DFT results

Calculations on Rh8Nb in I4/mmm, tetragonal with DFT (r2SCAN) yield an energy of formation of -0.2 eV/atom.
Calculations on Co2Fe5Ge in I4/mmm, tetragonal with DFT (PBEsol) yield an energy of formation of 0.0 eV/atom.
Calculations on Pt3W2 in I4/mmm, tetragonal with DFT (PBEsol) yield an energy of formation of -0.3 eV/atom.
With DFT-LDA, we obtain for NbRb2O3F in I4mm, tetragonal an energy of formation of -3.0 eV/atom.
With hybrid DFT (HSE06), we obtain for CrTa2HfC4 in C2/m, monoclinic an energy of formation of -0.6 eV/atom.
Calculations on Zn10Au3RhMg2 in Cm, monoclinic with DFT (r2SCAN) yield an energy of formation of -0.2 eV/atom.
Calculations on PtSn2ZrSe8 in P2/m, monoclinic with optB88-vdW (remark: doubtful: it includes the strain energy of another functional's geometry) yield an energy of formation of -0.6 eV/atom.
Calculations on NaCd2GaO4 in I-42m with DFT-LDA yield an energy of formation of -1.6 eV/atom.
Calculations on Au5Mn in Amm2, orthorhombic with hybrid DFT (HSE06) (remark: doubtful: it includes the strain energy of another functional's geometry) yield an energy of formation of -0.2 eV/atom.
With vdW-DF2, we obtain for HfZrN2 in P-6m2 (started as P-6m2) (remark: doubtful: it includes the strain energy of another functional's geometry) an energy of formation of -1.8 eV/atom.
With vdW-DF2, we obtain for CoRu3Zr2Si2Ge in Amm2, orthorhombic (remark: doubtful: it includes the strain energy of another functional's geometry) an energy of formation of -0.3 eV/atom.
With DFT (r2SCAN), we obtain for AuSbTe in C2/c, monoclinic an energy of formation of -0.1 eV/atom.
With DFT (r2SCAN), we obtain for InNbHf2 in Cmcm, orthorhombic an energy of formation of -0.2 eV/atom.
With WC, we obtain for Zn3MgCa3 in Imm2, orthorhombic an energy of formation of -0.1 eV/atom.
With DFT (PBEsol), we obtain for GaCuAu4 in Cmmm, orthorhombic an energy of formation of -0.1 eV/atom.
Calculations on NiPt2Co3Fe2 in I-4m2, tetragonal with hybrid DFT (HSE06) (remark: doubtful: it includes the strain energy of another functional's geometry) yield an energy of formation of -0.3 eV/atom.
With r²SCAN+D3(BJ), we obtain for ordered TiSe2.5S0.5 in Pm, monoclinic an energy of formation of -1.0 eV/atom.
With optB88-vdW, we obtain for TlMgBiI6 in P312 an energy of formation of -1.2 eV/atom.
With r²SCAN+SOC, we obtain for Zn2MoTi3 in Cmmm, orthorhombic an energy of formation of -0.2 eV/atom.
With DFT (PBEsol), we obtain for Co2OS in Pmmn, orthorhombic an energy of formation of -0.5 eV/atom.
Calculations on In5FeY3 in P-62m, hexagonal with SevenNet-l3i5 (machine-learned potential) (remark: not the ground state) yield an energy of formation of -0.4 eV/atom.
With RPA@r²SCAN, we obtain for LiO2Br in Cmcm (remark: doubtful: it includes the strain energy of another functional's geometry) an energy of formation of -0.8 eV/atom.
Calculations on ordered Cd0.625Hg0.375S in P3m1, trigonal (P3m1 ordered phase, 12% dissimilar pairs) with BEEF-vdW yield an energy of formation of -0.5 eV/atom.
Calculations on SrAsF in Cmcm with SevenNet-l3i5 (machine-learned potential) (remark: doubtful: it relaxed to a cell whose proportions differ from the given one's by over 8%) yield an energy of formation of -2.3 eV/atom.
Calculations on ZnBeO2 in I-42d, tetragonal with BEEF-vdW yield an energy of formation of -2.1 eV/atom.
Calculations on Ti2ZrSrO7 in C2, monoclinic with r²SCAN-L yield an energy of formation of -3.3 eV/atom.
Calculations on La3GeS2 in C2/c, monoclinic with DFT (r2SCAN) yield an energy of formation of -2.0 eV/atom.
Calculations on Lu4AgLi3Se8 in P-3m1, trigonal with AM05 (remark: doubtful: it includes the strain energy of another functional's geometry) yield an energy of formation of -1.6 eV/atom.
With AM05, we obtain for MoMnP2 in P63/mmc, hexagonal an energy of formation of -0.7 eV/atom.
With MACE-MPA-0 (machine-learned potential), we obtain for InSn3O in Cmcm, orthorhombic an energy of formation of -0.3 eV/atom.
With PET-OMat-S (machine-learned potential), we obtain for Pt2CoFe in P4/mmm, tetragonal an energy of formation of -0.2 eV/atom.
Calculations on Cd2SnGeP4 in Ama2 with DFT (r2SCAN) yield an energy of formation of -0.1 eV/atom.